Simulation summary

At the transition-state theory on HSE06-D3(BJ)//r²SCAN+rVV10 level, the reaction O-H* + SiH3Cl → O-SiH3* + HCl (first ligand exchange) on monoclinic HfO2(-111) hydroxylated to 2.3 terminal OH/nm² and 2.3 bridging OH/nm² (slab area 1.31 nm² per cell) (remark: r2SCAN+rVV10 missed its lab check on barriers; a higher saddle may lie on the way; a lower path may exist; other bonds change too) shows a log10 of the number of barrier crossings per second per free site from the gas at 1 Torr and 400 °C of 2.1, a base-10 log of the elementary-step rate constant, in s⁻¹, from the adsorbed initial state at 100 °C of -6.3, a base-10 log of the elementary-step rate constant, in s⁻¹, from the adsorbed initial state at 200 °C of -1.8, a base-10 log of the elementary-step rate constant, in s⁻¹, from the adsorbed initial state at 300 °C of 1.1 and a base-10 log of the elementary-step rate constant, in s⁻¹, from the adsorbed initial state at 400 °C of 3.1.
At the transition-state theory on r²SCAN+rVV10 level, the reaction O-H* + AlMe3 → O-AlMe2* + CH4 (first ligand exchange) on 4H-SiC(0001):OH, one OH group per outermost Si (slab area 0.98 nm² per cell) (remark: this method missed its lab check on barriers; a lower path may exist; on the hexagonally stacked one of this polytype's two terraces) shows a log10 of the number of barrier crossings per second per free site from the gas at 1 Torr and 100 °C of 3.9, a log10 of the number of barrier crossings per second per free site from the gas at 1 Torr and 200 °C of 2.8, a log10 of the number of barrier crossings per second per free site from the gas at 1 Torr and 300 °C of 2.1, a log10 of the number of barrier crossings per second per free site from the gas at 1 Torr and 400 °C of 1.6, a base-10 log of the elementary-step rate constant, in s⁻¹, from the adsorbed initial state at 100 °C of 7.2 and a base-10 log of the elementary-step rate constant, in s⁻¹, from the adsorbed initial state at 200 °C of 8.3.
At the transition-state theory on HSE06-D3(BJ)//r²SCAN+rVV10 with a ωB97M-V cluster correction level, the etch step (*Si)3Si(OH) + HF(g) → (*Si)2SiF(OH) + *SiH (HF breaking the Si-Si back bond) on Si(111) surface with each topmost Si atom capped by a single OH (supercell cross-section 1.15 nm²) (remark: r2SCAN+rVV10 missed its lab check on barriers) shows a decadic logarithm of the barrier-crossing frequency per vacant site in s⁻¹ from the gas at 1 Torr and 250 °C of -9.4, a decadic logarithm of the barrier-crossing frequency per vacant site in s⁻¹ from the gas at 1 Torr and 600 °C of -4.6, a log base 10 of the per-second reaction rate constant of the adsorbed species at 25 °C of -19.3, a log base 10 of the per-second reaction rate constant of the adsorbed species at 250 °C of -5.5 and a log base 10 of the per-second reaction rate constant of the adsorbed species at 600 °C of 2.0.
At the transition-state theory on r²SCAN+rVV10 level, the reaction Ga(CH3)3(g) + H* → Ga(CH3)2* + CH4(g) (exchange with a surface group; the two bonds swap partners) at a surface Ge atom next to Ge on Si(001)-(2×1):H (slab area 2.36 nm² per cell) (remark: not checked against measurements) shows a log10 of the number of barrier crossings per second per free site from the gas at 1 Torr and 400 °C of -2.2, a log10 of the number of barrier crossings per second per free site from the gas at 1 Torr and 600 °C of -1.3, a log10 of the number of barrier crossings per second per free site from the gas at 1 Torr and 800 °C of -0.8, a log10 of the number of barrier crossings per second per free site from the gas at 1 Torr and 1000 °C of -0.3, a base-10 log of the elementary-step rate constant, in s⁻¹, from the adsorbed initial state at 400 °C of 5.6 and a base-10 log of the elementary-step rate constant, in s⁻¹, from the adsorbed initial state at 600 °C of 7.0.
At the transition-state theory on HSE06-D3(BJ)//r²SCAN+rVV10 level, the etch step (*Ge)GeHF2 + HF(g) → *GeH + GeHF3(g) (HF breaking the last Ge-Ge back bond) on Ge(111), with one H on each top Ge atom (1.25 nm² cell) (remark: r2SCAN+rVV10 missed its lab check on barriers) shows a decadic logarithm of the barrier-crossing frequency per vacant site in s⁻¹ from the gas at 1 Torr and 25 °C of -23.7, a decadic logarithm of the barrier-crossing frequency per vacant site in s⁻¹ from the gas at 1 Torr and 250 °C of -12.2, a decadic logarithm of the barrier-crossing frequency per vacant site in s⁻¹ from the gas at 1 Torr and 600 °C of -5.9, a log base 10 of the per-second reaction rate constant of the adsorbed species at 25 °C of -19.4, a log base 10 of the per-second reaction rate constant of the adsorbed species at 250 °C of -5.8 and a log base 10 of the per-second reaction rate constant of the adsorbed species at 600 °C of 1.4.
At the transition-state theory on RPBE//r²SCAN+rVV10 level, the etch step (*N)SiF3 + H(g) → *N• + SiHF3(g) (H• breaking the last Si-N back bond, from the Si side; once the site has reacted with 2 HF) on F/NH-terminated β-Si3N4(0001) (6.0 F/nm², 6.0 NH/nm²) (supercell cross-section 1.50 nm²) (remark: r2SCAN+rVV10 missed its lab check on barriers; a lower path may exist; semilocal DFT tends to lower or remove radicals' barriers) shows a decadic logarithm of the barrier-crossing frequency per vacant site in s⁻¹ from the gas at 1 Torr and 25 °C of -5.2, a decadic logarithm of the barrier-crossing frequency per vacant site in s⁻¹ from the gas at 1 Torr and 250 °C of -1.0 and a decadic logarithm of the barrier-crossing frequency per vacant site in s⁻¹ from the gas at 1 Torr and 600 °C of 1.3.
At the transition-state theory on r²SCAN+rVV10 level, the etch step (*O)SiF3 + H2O(g) → *OH + SiF3(OH)(g) (H2O breaking the last Si-O back bond; once the site has reacted with 3 HF) on α-quartz SiO2(0001), fully dehydroxylated, Si–O–Si bridged (supercell cross-section 1.44 nm²) (remark: this method missed its lab check on barriers) shows a decadic logarithm of the barrier-crossing frequency per vacant site in s⁻¹ from the gas at 1 Torr and 25 °C of -8.7, a decadic logarithm of the barrier-crossing frequency per vacant site in s⁻¹ from the gas at 1 Torr and 250 °C of -4.2, a decadic logarithm of the barrier-crossing frequency per vacant site in s⁻¹ from the gas at 1 Torr and 600 °C of -1.6, a log base 10 of the per-second reaction rate constant of the adsorbed species at 25 °C of -7.8, a log base 10 of the per-second reaction rate constant of the adsorbed species at 250 °C of 0.7 and a log base 10 of the per-second reaction rate constant of the adsorbed species at 600 °C of 5.2.
According to transition-state theory on HSE06-D3(BJ)//r²SCAN+rVV10, the reaction Sb(CH3)3(g) → Sb(CH3)2* + CH3* (dissociative adsorption) at two atoms of one trimer (bare As and bare As) on clean InAs(111)B-2×2 (1.92 nm² cell) (remark: r2SCAN+rVV10 missed its lab check on barriers) has a log10 of the number of barrier crossings per second per free site from the gas at 1 Torr, 400 °C of -9.6, a log10 of the number of barrier crossings per second per free site from the gas at 1 Torr, 550 °C of -7.1, a log10 of the number of barrier crossings per second per free site from the gas at 1 Torr, 700 °C of -5.4, a log10[k(400 °C)/s⁻¹], starting from the adsorbed state of -4.2, a log10[k(550 °C)/s⁻¹], starting from the adsorbed state of -0.7 and a log10[k(700 °C)/s⁻¹], starting from the adsorbed state of 1.8.